{"formula": "As2SeTe2", "sg": "R-3m, no. 166", "case": "isolated sheet, 1 monolayer", "xc": "rVV10", "VBM depth below vacuum [eV]": 5.1}
{"formula": "titanium iron antimonide (Ti2Fe3Sb2)", "sg": "R3m, no. 160", "case": "(11-20) face, 6.3 Å thick film", "xc": "r²SCAN", "VBM depth below vacuum [eV]": 4.2}
{"formula": "BCuO2 (1 1 0) surface", "sg": "I-42d, no. 122", "case": "6.1 Å thick film", "xc": "r²SCAN+D3(BJ)-ATM", "VBM depth below vacuum [eV]": 5.3}
{"formula": "lithium barium gallium phosphide (LiBaGaP2)", "sg": "C2/m, no. 12", "case": "(1 0 0) face, 10.8 Å thick film", "xc": "r²SCAN", "VBM depth below vacuum [eV]": 3.3}
{"formula": "Cd4HgSeTe4 (0 1 0) surface", "sg": "Imm2, no. 44", "case": "11.4 Å thick film", "xc": "HSE06", "VBM depth below vacuum [eV]": 5.7}
{"formula": "tin sulfide (SnS)", "sg": "P4/nmm, no. 129", "case": "(0 0 1) face, 17.2 Å thick film", "xc": "LDA", "VBM depth below vacuum [eV]": 4.5, "measured": "SnS (Pnma): ionisation energy 4.71 eV (single crystal, 300 K, XPS)"}
{"formula": "Ga2In2STe5 (0 1 0) surface", "sg": "Cm, no. 8", "case": "6.2 Å thick film", "xc": "PBEsol", "remark": "doubtful: the cells may differ in a second way, such as a distortion that only some of them made, so their differences needn't come from the stated change", "VBM depth below vacuum [eV]": 5.1}
{"formula": "perovskite HfS3Sr (1 0 0) surface", "case": "3.5 Å thick film", "xc": "HSE06", "VBM depth below vacuum [eV]": 5.7}
{"formula": "cadmium oxide (CdO)", "sg": "P6_3/m, no. 176", "case": "(10-10) face, 4.9 Å thick film", "xc": "HSE06", "VBM depth below vacuum [eV]": 4.8}
{"formula": "calcium manganese bromide (Ca2MnBr6)", "case": "isolated sheet", "xc": "LDA", "VBM depth below vacuum [eV]": 6.8}
{"formula": "At2Cl2Cs2Pb (1 0 0) surface", "sg": "I4/mmm, no. 139", "case": "8.5 Å thick film", "xc": "LDA", "VBM depth below vacuum [eV]": 5.2}
{"formula": "AsO2", "case": "isolated sheet", "xc": "HSE06", "VBM depth below vacuum [eV]": 9.9}
{"formula": "Cd2HgSe2Te (0 1 0) surface", "sg": "Cm, no. 8", "case": "11.0 Å thick film", "xc": "HSE06", "VBM depth below vacuum [eV]": 5.9}
{"formula": "Ge2STe (1 1 0) surface", "sg": "P2_1/m, no. 11", "case": "16.4 Å thick film", "xc": "SCAN+rVV10", "VBM depth below vacuum [eV]": 5.0}
{"formula": "ClIRb (1 0 0) surface", "sg": "P-1, no. 2", "case": "18.3 Å thick film", "xc": "HSE06", "VBM depth below vacuum [eV]": 6.0}
{"formula": "Al2NP (1 1 0) surface", "sg": "Pmc2_1, no. 26", "case": "6.0 Å thick film", "xc": "HLE17", "VBM depth below vacuum [eV]": 6.7}
{"formula": "magnesium zinc oxide (Mg5ZnO6)", "sg": "P-4m2, no. 115", "case": "(1 1 0) face, 7.9 Å thick film", "xc": "HSE06", "VBM depth below vacuum [eV]": 6.0}
{"formula": "yttrium iron fluoride (YFeF6)", "sg": "Fm-3m, no. 225", "case": "(0 0 1) face, 8.2 Å thick film", "xc": "r²SCAN", "VBM depth below vacuum [eV]": 8.5}
{"formula": "magnesium cadmium mercury telluride (MgCd2HgTe4)", "case": "film with its surfaces parallel to the (11-20) planes, slab thickness of about 9 Å", "xc": "PBEsol", "VBM depth below vacuum [eV]": 5.3}
{"formula": "CdHg3ZnTe5", "sg": "Imm2", "case": "(100) surface, 4.5 Å film", "xc": "PBEsol", "VBM depth below vacuum [eV]": 5.0}
{"formula": "IrBiTe", "sg": "P213", "case": "(001) surface, 16.3 Å film", "xc": "r²SCAN", "VBM depth below vacuum [eV]": 4.8}
{"formula": "Mg-Hf-Ni-Bi compound MgHfNi2Bi2", "sg": "I-42d, no. 122", "case": "(1 1 0) face, 4.4 Å thick film", "xc": "r²SCAN", "VBM depth below vacuum [eV]": 4.0}
{"formula": "As2Ga3InN2 (11-20) surface", "sg": "P3m1, no. 156", "case": "5.4 Å thick film", "xc": "TM", "VBM depth below vacuum [eV]": 5.1}
{"formula": "silver copper indium selenide (AgCuIn2Se4)", "sg": "I-42m, no. 121", "case": "(1 0 0) face, 11.8 Å thick film", "xc": "HSEsol", "VBM depth below vacuum [eV]": 6.2}